Simulation summary

We ran r²SCAN+rVV10//rev-vdW-DF2 on gaseous GaC4H12NO in the saturated vapor over solid Ga2(C2H6NO)2(Me)4 (C2H6NO has SMILES CN(C)[O-]) (molecular crystal, space group P21/c, 2 formula units per primitive cell) (remark: the same calculation in rev-vdW-DF2 missed its lab check on differences between like compounds; melting and decomposition are ignored) and found that its mole fraction at the temperature giving a vapor pressure of 1 Torr is 7.6e-05.
When the reaction TiCl4 → TiCl3* + Cl* at a full inhibitor layer of acetic acid (bound by AcOH → C2H3O2* + ½ H2; 7.6 per nm²) on Ru(0001) (clean surface) (1.57 nm² cell, gas at 10 Pa) is calculated with transition-state theory on r²SCAN+rVV10 (remark: not checked against measurements; the adsorbed precursor is ionized, so this holds only at about one per cell; the inhibitors move aside, over an unknown barrier; with estimated vibrations), the log₁₀ of the Arrhenius prefactor for the surface reaction starting from the adsorbed state, in s⁻¹, at 250 °C is 11.7 and the log10 of the rate constant from the adsorbed state in s⁻¹ at 250 °C is -9.1.
We ran TASK on H_i near the m-HfO₂(001)/a-SiO₂ interface (0.9 Å into the amorphous SiO2 from interface 1, bonded to 1 O at charge +1, bonded to 1 Si at charge -1) (remark: one site in one model; a metastable level in HSE06; the H stays a proton, with its electrons on the stack's own atoms; the same calculation in HSE06 missed its lab check) and found that its CTL (0/-1) relative to the m-HfO₂ VBM is 2.17 eV.
We ran r²SCAN+rVV10 on orthorhombic Pca2₁ Hf₀.₅Zr₀.₅O₂ ((111) film at 0% biaxial strain, one quasi-random Hf16Zr16O64 cell, single domain, axis 1 the long one and 3 along the polarization as counted from fluorite) (remark: not checked against measurements) and found that its piezoelectric constant e33 is -1.51 C/m2, its piezoelectric constant e31 is -1.60 C/m2, its piezoelectric constant e32 is -1.65 C/m2, its piezoelectric constant e15 is -0.24 C/m2 and its piezoelectric constant e24 is 0.68 C/m2.
When the reaction Al(C2H5)(Cp)* → Al(Cp)* + C2H5* on Al/Sc-terminated Al3Sc(111) is calculated with harmonic transition-state theory on RPBE//rev-vdW-DF2, the log10(k1/s⁻¹), forward step, T = 200 °C is 5.7, the log10(k1/s⁻¹), forward step, T = 300 °C is 6.8, the log10(k1/s⁻¹), forward step, T = 400 °C is 7.6 and the log10 of the reverse rate constant in s⁻¹ at 300 °C, per site at unit coverages is 4.4.
When the bcc Mo(110) / 9 atomic planes of O-terminated monoclinic MoO2(010) / hcp Ru(0001) junction (listed from the bottom up, matched at 23:6:27 surface cells, strained by up to 4%, each crystal's close-packed rows turned from the last one's by 5° then 24°) is calculated with LDA + Landauer transport (remark: the same calculation in r2SCAN missed its lab check on sharp joins of pure metals; an idealized interface; a layer is distorted or partly rebuilt; its magnetic state is unsure; may not be converged; a lower structure may exist), the area-normalized resistance is 3.33 fΩ m², the average reflection probability R for electrons incident from the lower Mo side is 79.1 %, the average reflection probability R for electrons incident from the upper Ru side is 85.5 % and the Landauer conductance per unit area is 0.2471 ×10¹⁵ S/m².
We ran transition-state theory with Eckart tunneling on ωB97M-V//ωB97X-D3(BJ) on the gas-phase silylation reaction GeCl₄ + SiHCl₃ → GeCl₃SiCl₃ + HCl (remark: not checked against measurements) and found that its log10 of the high-pressure-limit rate constant (cm³ molecule⁻¹ s⁻¹) at 100 °C is -52.0, its log10 of the high-pressure-limit rate constant (cm³ molecule⁻¹ s⁻¹) at 200 °C is -44.1, its log10 of the high-pressure-limit rate constant (cm³ molecule⁻¹ s⁻¹) at 300 °C is -38.9 and its log10 of the high-pressure-limit rate constant (cm³ molecule⁻¹ s⁻¹) at 400 °C is -35.2.
When an O vacancy in a stack of orthorhombic Hf0.5Zr0.5O2 between W(001) electrodes (6.8 Å from the electrode's outer plane at interface 1, in the orthorhombic Hf0.5Zr0.5O2, at a site bonded to 2 Hf + 1 Zr, 7.5×10¹³ per cm²) is calculated with hybrid DFT (HSE06) (remark: one site in one model; not checked against measurements), the formation energy with EF at the electrode Fermi level, relative to O₂ molecules is 6.31 eV, the reaction energy for O scavenging from this site by the electrode, interstitial incorporation in its interior (negative = exothermic) is 6.36 eV and the ΔE(O: this site → nearer interface), negative if favorable is 1.64 eV.